First-principles data

Task: estimate the r2SCAN result for V_O–F complex near the a-Al₂O₃/a-InGaZn₄O₇ interface (5.2 Å from interface 1 on the amorphous Al₂O₃ side) (remark: one site in one model; a nearby site is lower; a lower state of another sort isn't counted; includes a wider rearrangement of the stack; a lower structure may be missing; not checked against measurements).
Answer: F dissociation energy to interstitial F 3.7 Å into a-Al₂O₃, E_F at the VBM of a-InGaZn₄O₇ 1.46 eV, binding energy (positive if bound) relative to interstitial F 3.7 Å into the amorphous Al₂O₃, Fermi level at mid-gap of amorphous InGaZn₄O₇ 1.46 eV and binding energy versus interstitial F 3.7 Å into amorphous Al₂O₃, positive if bound, n-type limit with E_F at the a-InGaZn₄O₇ CBM 1.46 eV